{"compound": "Ni2FeCr", "space_group": "P4/mmm", "method": "r²SCAN", "density ρ [g/cc]": 8.19, "energy above the convex hull of competing phases [meV per atom]": 83, "atomization energy per atom [eV per atom]": 4.37, "electronic DOS g(EF) [per eV per atom]": 0.48}
{"compound": "AlBiO3", "space_group": "Cm", "method": "r²SCAN", "mean atomic volume [Å^3/atom]": 11.9}